Simulation summary

We ran r2SCAN+rVV10 on KNH$_{2}$SeO$_{3}$ [P2$_{1}$/c] and found that its formation energy is -0.88 eV atom⁻¹.